AsGa, complex formed by substitutional Be on the Ga site and an As vacancy defect, net spin moment: 0 μB for charge 0, 1 μB for charge -1, metastable defect configuration for charge 0 by DD-r²SCAN (remark: one charge is never the lowest (negative U); such barriers missed their lab check, and real ones can be far lower) => classical barrier for electron capture at charge state 0 (configuration-coordinate diagram) 0.02 eV, electron capture barrier from Marcus theory (initial charge state 0) 0.01 eV
monoclinic HfO2 (P21/c), Si on Hf's site next to interstitial Cu, charge +1, atom: O with 1 Si at 1.89 Å, 1 Cu at 2.05 Å and 2 Hf at 2.19 to 2.39 Å, 1.9 Å from the defect by r²SCAN ΔSCF (remark: such values missed their lab check) => O 1s binding energy shift with respect to the corresponding site in the pristine bulk 0.58 eV, O 1s core-level binding energy shift relative to the average over O sites in the perfect crystal 0.33 eV, initial-state component of the oxygen 1s XPS chemical shift, referenced to the same crystallographic site in the defect-free host 0.80 eV, core-hole screening component of the oxygen 1s XPS chemical shift vs. the same crystallographic site in the defect-free crystal -0.22 eV
hydroxylated α-cristobalite SiO₂(101) (single silanols, 4.9 OH/nm²), band of the O-H stretch of weakly hydrogen-bonded OH bonded to Si (mixed with the O-H stretch of weakly hydrogen-bonded OH bonded to La and Si; one mode per cell) at the reacting site after the step La-O-H* + Hf(NMe2)4 → La-O-Hf(NMe2)3* + HNMe2 (earlier: LaCp3 binds at O-H and loses Cp as CpH, then H2O replaces the grafted group's Cp with OH, releasing CpH (twice)), simulation cell of 1.6 nm² by r²SCAN+rVV10 (remark: such values missed their lab check in r2SCAN+rVV10; other bonds also changed, which the equation doesn't show; the product may have lower forms) => harm. freq. 3690 cm-1, harmonic frequency of the deuterated isotopologue (D replacing H) 2687 cm-1
β-Ga2O3 (C2/m), interstitial Si, charge +4, no free-carrier scattering, 1e20 defects/cm³, axes b < c < a by HSE06 (partly with r²SCAN force constants) + T-matrix and Boltzmann transport (remark: the same calculation in r2SCAN missed its lab check on dopants that give free carriers; the defect's scattering is probably a little low; rough, as a distortion around the defect is nearly unstable) => lattice thermal conductivity along the a axis at 300 K 6.41 W/m-K, lattice thermal conductivity along the b axis at 300 K 9.52 W/m-K, κph (⊥ ab, T = 300 K) 9.01 W/m-K
Si, complex formed by a substitutional Al atom and a substitutional N atom, net spin moment: 0 μB for charge 0, 1 μB for charge -1 by r²SCAN + one-dimensional multiphonon theory with HSE06 coupling (remark: such values missed their lab check badly, and real capture can be far faster) => direct NMP electron capture cross section, 300 K, charge state 0 5.9e-17 cm²
amorphous InZnO_x (In/Zn = 1/3), H atom (of a hydroxyl; nearest O at 0.988 and 1.76 Å; its O has Zn at 2.04 Å (which has 5 O), Zn at 2.10 Å (4 O), Zn at 2.15 Å (4 O), In at 2.63 Å (4 O)) at interstitial H (charge -1; as a hydroxyl; nearest metals Zn at 2.3 Å, Zn at 2.4 Å, Zn at 2.5 Å, Zn at 2.5 Å and Zn at 2.5 Å) by LAK on r²SCAN geometries (remark: such values missed their lab check, which had only other elements; a learned potential made the glass; it may ionize in a larger cell; metals trap two of the electrons, and in HSE06 such forms are almost never as stable as charge +1) => ²H QCC (C_Q) 0.231 MHz, electric field gradient asymmetry parameter 0.04
GaN, W in an interstitial position, charge +1, spin 1/2, about Cs symmetry, nucleus: Ga with 2 N at 1.87 to 1.89 Å and 1 W at 2.34 Å, 2.34 Å from the atom with the most spin, mean of 2 alike by r²SCAN on HSE06 geometries => nuclear quadrupole coupling constant (NQCC) of gallium-69 98.2 MHz, spin density integrated over the atom's Voronoi cell 0.048 electrons
AlHF* → AlH* + F* step on Al-terminated D0₂₃-ZrAl₃(110) by optB88-vdW//rev-vdW-DF2 (remark: the same calculation in rev-vdW-DF2 missed its lab check) => activation energy from the adsorbed reactant 0.45 eV
interstitial oxygen just below the palladium (111) surface, least strongly bound atom of the O adlayer (10.1 nm⁻², 6 per cell), lowest-energy site at a depth of up to 2.15 Å, other adatoms remaining on the surface by rev-vdW-DF2 (remark: this method missed its lab check on pure metals; a host atom moved far off its site; metastable, as a structure with a displaced host atom lies lower) => energy referenced to oxygen adsorbed on the surface 0.01 eV
free-standing (111) slab of polar orthorhombic (Pca21) Hf₀.₅Zr₀.₅O₂ with 6 cation layers, polar axis c, Hf and Zr in alternate planes, with 1 × (OH⁻ added on the positive face and H⁺ added on the negative face), doped with 2 La for Hf and 1 O vacancy per 45 Å² cell, dopants in the outermost cation layer at the polarization's negative face by LDA on r²SCAN+rVV10 geometries (remark: not checked against measurements; sensitive to the arrangement of H) => dopant-induced shift in the vacuum-level step ΔE_vac (P+ surface minus P− surface) 0.60 eV
reactant complex of the gas-phase abstraction Cu(Me-amd) + NH2 → Cu(CH3NC(CH3)NCH2) + NH3, doublet; Me-amd: N,N'-dimethylacetamidinate by ωB97M-V//ωB97X-D3(BJ) (remark: not checked against measurements) => relative enthalpy at 298 K (vs. separated reactants) -229.5 kJ mol⁻¹
a-In–Ga–Zn–O with cation ratio In:Ga:Zn = 3:2:1, In atom (bonded to 5 O at 2.06 to 2.32 Å) (the lower in coupling of 2 such), defect-free, melt-quenched sample 7 by r²SCAN with semicore states (remark: such values missed their lab check, which had only other elements; a learned potential made the glass) => nuclear quadrupole interaction constant C_Q(¹¹⁵In) -373 MHz
second intermediate of the SiH(GeH₃)₂–GeH₃ cluster (modelling SiGe) during aqueous cleavage of its Si–Ge bond by HF₂⁻ with NH₄⁺, 3 further explicit waters, etchant at 1 mol/L, its parts already together, associative path; at this point: with the bond broken and a new group on the center by B3LYP-D4/C-PCM => r(Si–Ge_leaving) 3.536 Å, new Si–F bond length 1.697 Å, angle θ between the newly formed bond and the bond to the leaving group (LG) 161 degrees
rutile GeO₂, substitutional Zn on the Ge site, net spin moment: 3 μB for charge +1, 2 μB for charge 0 by HISS + one-dimensional multiphonon theory with HSE06 coupling (remark: other routes probably dominate; such values missed their lab check badly, and real capture can be far faster) => direct multiphonon hole capture cross-section at 300 K, charge state 0 7.2e-22 cm²
the gas-phase ligand exchange Ni(tmeda)Cl2 + Al(CH3)3 → Ni(tmeda)(CH3)Cl + Al(CH3)2Cl, tmeda: tetramethylethylenediamine by ωB97M-V//ωB97X-D3(BJ) (remark: not checked against measurements; a ground state's spin is unsure) => ΔH of reaction at 298 K 25.7 kJ mol⁻¹, Gibbs free energy of reaction at 100 °C and 1 bar 22.1 kJ mol⁻¹, Gibbs free energy of reaction at 200 °C and 1 bar 20.7 kJ mol⁻¹, Gibbs free energy of reaction at 300 °C and 1 bar 19.2 kJ mol⁻¹, Gibbs free energy of reaction at 400 °C and 1 bar 17.6 kJ mol⁻¹
SiH(CH₃)₃ on Mo(110) with 7.1 preadsorbed CH₃ per nm², A = 1.12 nm² by RPBE//rev-vdW-DF2 (remark: the same calculation in rev-vdW-DF2 missed its lab check on clean surfaces) => Ead (negative = bound) 0.32 eV